Simulation summary

Calculations on Pd1 Pt1 V1 (space group Pmmm) (1 + 1 superlattice) with r²SCAN yield an energy of formation of -0.46 eV/atom. Calculations on Al1 Pt1 Y2 (space group Amm2) with r²SCAN yield a lattice constant a of 4.329 Å, a lattice constant b of 3.962 Å, a lattice constant c of 10.94 Å, a density of 7.075 g/cm³, a mean distance to the nearest neighbour of 2.846 Å and a mean distance from Pt to its 2 nearest neighbours of 2.645 Å. With HSE06, we obtain for In3 Ir4 Pb3 (space group P2/m) (1 + 1 superlattice) a density of states within about 0.4 eV of the Fermi level of 0.332 states/eV per atom. Calculations on Os4Ga (space group I4/m) with PBEsol yield an energy of formation of 0.24 eV/atom. With rMS-RPBEl, we obtain for NbNiPt (space group Pmmn) (2 + 2 superlattice) (remark: doubtful: it includes the strain energy of another functional's geometry) an energy of formation of -0.51 eV/atom. With rev-vdW-DF2, we obtain for Hf1 Te8 Ti2 Zr1 (space group P2/m) (1 + 1 superlattice) a volume of 28.1 Å³/atom. Calculations on Lu2 Nb1 O8 Ta1 (space group P$\bar{1}$) (2 + 2 superlattice) with PBEsol yield a hole mass (harmonic mean over directions) of 1.757 m_e, a shear modulus (Hill average) of 73.98 GPa, a Young's modulus (Hill average) of 193.6 GPa, a Poisson's ratio (Hill average) of 0.308, a longitudinal speed of sound in a polycrystal of 5.478 km/s and a transverse speed of sound in a polycrystal of 2.884 km/s. With HSE06, we obtain for Sr2Y2O4IBr (space group P4mm) (1 + 1 superlattice) a density of 4.675 g/cm³, a mean distance to the nearest neighbour of 2.518 Å, a lattice constant a of 4.074 Å, a lattice constant c of 13.35 Å, a mean distance from I to its 22 nearest neighbours of 3.947 Å and a mean distance from Br to its 22 nearest neighbours of 3.858 Å. With PBEsol+DMFT, we obtain for Al1 Fe1 Hf1 Ir1 (space group F$\bar{4}$3m) a largest lasting moment of a d shell in the paramagnet of 0.097 μB and a largest instantaneous moment of a d shell of 1.617 μB. Calculations on ordered Pt$_{3}$Al$_{0.5}$Ga$_{0.5}$ (space group Fm$\bar{3}$m) (1 + 1 superlattice) with PBEsol yield an energy of formation of -0.58 eV/atom. Calculations on Co2 Ga1 Ge1 (space group Fm$\bar{3}$m) with LDA (remark: doubtful: it includes the strain energy of another functional's geometry) yield an energy of formation of -0.27 eV/atom. Calculations on TaTiCo6 (space group I4mm) (1 + 1 superlattice) with r²SCAN (remark: doubtful) yield a computed band gap of 0.00 eV. With HSEsol, we obtain for ST12 silicon an onset of strong absorption (10 per μm) of 2.317 eV, a reflectance at 589 nm of 48.43 %, a refractive index at 589 nm of 5.575, an extinction coefficient at 589 nm of 0.105, a refractive index at 193 nm of 1.014 and an extinction coefficient at 193 nm of 2.924. In experiments on Si (diamond, Fd-3m), the refractive index is 3.4 (300 K). With r²SCAN, we obtain for Er2Ir3Ga (space group R-3m) an energy of formation of -1.03 eV/atom. With PBEsol, we obtain for C2 Mg1 N4 Zn1 (space group R$\bar{3}$m) (2 + 2 superlattice) a volume of 10.7 Å³/atom. Calculations on a sheet of Sc$_{2}$Se$_{3}$ (scandium(III) selenide) with r²SCAN+D3(BJ) yield an ionization energy of 6.67 eV. With rev-vdW-DF2, we obtain for Br4 H2 Lu1 Sc1 (space group P$\bar{6}$m2) (1 + 1 superlattice) a volume of 20.1 Å³/atom. Calculations on Ag1 Ba1 Bi1 Pd1 Sb1 (space group Pma2) (2 + 2 superlattice) with PET-MAD-S 1.6 (machine-learned potential) yield a shear modulus (Hill average) of 22.51 GPa, a Young's modulus (Hill average) of 60.07 GPa, a Poisson's ratio (Hill average) of 0.334, a longitudinal speed of sound in a polycrystal of 3.264 km/s, a transverse speed of sound in a polycrystal of 1.629 km/s and an elastic Debye temperature of 182.0 K. Calculations on Cu4 Ge2 S1 Se4 Te1 (space group Cm) (2 + 2 superlattice) with r²SCAN (remark: doubtful: differences from other cells or methods may come from unequal k-meshes, smearings or other settings) yield an onset of strong absorption (10 per μm) of 1.159 eV. Calculations on As2 Mo1 Nb1 (space group Pc) (2 + 2 superlattice) with mBEEF (remark: doubtful: it includes the strain energy of another functional's geometry) yield an energy of formation of -0.48 eV/atom. With LDA, we obtain for Hg5 S1 Se1 Te4 Zn1 (space group P3m1) (2 + 2 superlattice) (remark: doubtful: it includes the strain energy of another functional's geometry) an energy of formation of -0.18 eV/atom. Calculations on Mg3 Se2 Te2 Zn1 (space group Pmm2) with HSE06 yield a mean electron mass of 0.20 m_e. With PET-OMat-S (machine-learned potential), we obtain for Fe7 Zr2 (space group C2/m) a volume of 13.6 Å³/atom. With r²SCAN, we obtain for Cu3Ni3Sn2 (space group P-6m2) (1 + 1 superlattice) a density of 9.477 g/cm³, a mean distance to the nearest neighbour of 2.571 Å, a lattice constant a of 5.367 Å, a lattice constant c of 4.244 Å, a mean distance from Ni to its 12 nearest neighbours of 2.645 Å and a mean distance from Cu to its 12 nearest neighbours of 2.653 Å.